* trigonal ordered Hf0.8Zr0.2SSe (space group P3m1): SevenNet-0+D3(BJ) (machine-learned potential) (remark: without LO-TO splitting) top optical phonon 328 cm-1
* tetragonal CrF6Hf (space group I4/mmm), ferromagnetic (110) sheets with alternating magnetization: PBEsol+SOC (remark: doubtful: it includes the strain energy of another functional's geometry) energy relative to the ferromagnetic start -2.17 meV per Cr atom
* rhombohedral AlAsGa6Sb6 (space group R3m), P = 2 GPa: PBEsol density of states within about 0.4 eV of the Fermi level 0.051 states/eV per atom
* rhombohedral Fe3NiSi4 (space group R3), P = 2.5 GPa: PBEsol net moment 0.25 μB/atom